Simulation summary

Compound; System; Method; Remark; Core-level W 4f7/2 binding energy (from the Fermi level, calibrated to one measured line) [eV]; Core-level W 4f7/2 binding-energy shift (relative to the substrate's own line) [eV]
bare W(110) surface; "surface W atom (bonded to 10 W, and to C of the adsorbate; level with the adsorbate-free surface's top heavy atom; one of 2 alike) beside reacted InMe3 (split into CH3In (on W) and 2 × CH3 (on W)), areal coverage of 0.88 per square nanometer"; RPBE ΔSCF on r2SCAN+rVV10 geometries; "its lab check passed, but had no case like this; other products may be lower"; 31.20; -0.20